r2SCAN+rVV10 gives an O atom (bonded to N, and to Cu of the surface; one of 2 alike) of intact adsorbed NO2 on bare Cu(111) surface (coverage 1.14 per nm²) a bond distance R(O–N) of 1.25 Å, an O(adsorbate)-Cu(surface) bond distance of 1.99 Å and a z − z(top heavy atom of the adsorbate-free surface) of 2.1 Å.
HSE06 on r2SCAN geometries predicts that an O atom (bonded to 1 In, 2 Ga and 1 Zn; 2.82 Å from the defect) at interstitial H (charge -1; as H on metal; nearest metals Ga at 1.6 Å, Zn at 2.5 Å, Zn at 2.8 Å, Ga at 3.1 Å and Ga at 3.2 Å) in amorphous InGaZnO4 (cooled at 270 K/ps) (remark: such values missed their lab check; a learned potential made the glass; usually not the lowest form at this charge) has a ¹⁷O quadrupole coupling C_Q (eQV_zz/h) of -1.77 MHz.
r²SCAN gives C at the Mo(110)/TaN(0001) coincidence interface with Ta-terminated WC-type TaN (one solute atom per 1.05 nm², matched at 15:14 surface cells, rotated by 0.4°, TaN strained by 1.4% and -0.7%) (remark: not checked against measurements; an idealized interface, with no sites tried inside the TaN; the host has moments that may be an artifact) an interstitial-solute segregation energy to the TaN fracture surface from bulk molybdenum (negative for favorable segregation) of -2.03 eV.
B2GP-PLYP-D3(BJ)//ωB97X-D3(BJ) gives the gas-phase dissociative electron attachment e⁻ + InMe(NEtMe) → In(NEtMe)⁻ + CH3 (remark: not checked against measurements) a thermodynamic threshold energy at 0 K of 0.60 eV.